Formula	System	Functional	Remark	Result
clean Cu(111)	reaction Ru(PhEt)(Et-chd) → Ru(Et-chd)* + PhEt* (Ru(PhEt)(Et-chd) = (1-ethyl-1,4-cyclohexadiene)(ethylbenzene)ruthenium) at a full inhibitor layer of 3-hexyne (bound by hexyne → C6H9* + ½ H2; 2.7 per nm²), less one molecule per cell,, 1.48 nm² supercell, gas pressure 10 Pa	transition-state theory on rev-vdW-DF2//r²SCAN+rVV10	not checked against measurements; a by-product's leaving isn't counted; from a constrained structure, not a true saddle; the inhibitors move aside, over an unknown barrier; the product can fall back, so it assumes a further step that takes 1 s; with estimated vibrations	base-10 logarithm of the per-site net rate in s⁻¹ at 150 °C, assuming no competing reactions -12.7; base-10 logarithm of the per-site net rate in s⁻¹ at 250 °C, assuming no competing reactions -12.6; base-10 logarithm of the per-site net rate in s⁻¹ at 350 °C, assuming no competing reactions -12.5
O-bound bis(tert-butylimido)(dimethylamido)molybdenum fragment from the reaction of Mo(NtBu)2(NMe2)2 with surface O-H (byproduct HNMe2) on amorphous HfO2 having 6.7 OH per nm²	H2 adsorbed, A = 2.39 nm² per cell	rev-vdW-DF2//r²SCAN+rVV10	not checked against measurements; one patch of a glass that a learned potential made; the reference surface relaxed to a lower form	molecular adsorption energy (negative if bound) -0.07 eV
pristine TiN(100)	bis(acetylacetonato)dicarbonylruthenium adsorbed on a full inhibitor layer of aniline (bound by aniline → C6H6N* + ½ H2; 4.5 per nm²), less one molecule per cell,, A = 1.78 nm² per cell	transition-state theory on r²SCAN+rVV10	not checked against measurements; with estimated vibrations	Arrhenius desorption activation energy of the intact molecule at 250 °C 0.74 eV; log10 of the prefactor of molecular desorption in s⁻¹ at 250 °C 18.7; common logarithm of k_des in s⁻¹ for the molecularly adsorbed species leaving intact at 150 °C 9.8; common logarithm of k_des in s⁻¹ for the molecularly adsorbed species leaving intact at 250 °C 11.5; common logarithm of k_des in s⁻¹ for the molecularly adsorbed species leaving intact at 350 °C 12.7
W(110) with a (2×1) overlayer of 0.5 ML O in threefold hollow sites	reaction [C2H6N]* + Ru(EtCp)2 → EtCp* + [C2H6N]Ru(EtCp) (Ru(EtCp)2 = bis(ethylcyclopentadienyl)ruthenium) at a full inhibitor layer of (dimethylamino)trimethylsilane (bound by SiMe3(NMe2) → SiC3H9* + C2H6N*; 1.2 per nm²), A = 1.70 nm² per cell	rev-vdW-DF2//r²SCAN+rVV10	not checked against measurements; an inhibitor lifts off the surface, over an unknown barrier; from a constrained structure, not a true saddle	apparent barrier (transition state vs. separated reactants) 2.90 eV; ΔE‡ (from the adsorbed state) 3.84 eV